{"compound": "In2W3O12", "space_group": "Pbcn", "system": "+3% biaxial strain in the (001) plane", "method": "DFT (PBEsol)", "frequency of the lowest Γ-point optical mode (negative values denote imaginary frequencies) [cm⁻¹]": 34.45}